Simulation summary

Task: estimate the DFT-LDA result for U2Rh2In (space group P4/mbm, no. 127).
Answer: density of electronic states g(E) within roughly 0.2 eV on either side of the Fermi level 2.361 states/eV per atom, spin polarization ratio near the Fermi energy 45.44 % and maximum site-projected spin moment 0.888 Bohr magnetons

Q: What does r2SCAN meta-GGA give for Cu substituting for Mg in MgZn2Se3 (space group I-4m2) (20% Cu)?
A: The lattice parameter along the a axis is 4.036 Å, the unit-cell edge length c is 17.32 Å, the mean dopant-site bond length (CN = 4) is 2.419 Å and the per-atom volume change ΔV/V0 is -1.568 %.